unsupported (112) nanosheet comprising 8 cationic layers of t-HfO2 (P42/nmc), indexing cell: 3.6 × 3.6 × 5.2 Å, surface substitution: O → 2 F, count on each face: 3 per 36 Å² cell; r2SCAN+rVV10 (remark: not checked against measurements; the film left that phase as it relaxed, and what it became depends on the search); mean cation Bader charge QB in cation layer 1 from the surface, averaged over the upper and lower faces 2.73 e; mean cation Bader charge QB in cation layer 2 from the surface, averaged over the upper and lower faces 2.69 e; mean cation Bader charge QB in cation layer 3 from the surface, averaged over the upper and lower faces 2.68 e; mean cation Bader charge QB in cation layer 4 from the surface, averaged over the upper and lower faces 2.66 e
substrate-free brookite-type TiO2 film ((210) orientation, 3 cation layers), indexed with a = 9.2 Å, b = 5.4 Å, c = 5.1 Å, no adsorbates; r2SCAN+rVV10 (remark: not checked against measurements); mean cation Bader charge QB in cation layer 1 from the surface, averaged over the upper and lower faces 2.30 e; mean cation Bader charge QB in cation layer 2 from the surface, averaged over the upper and lower faces 2.34 e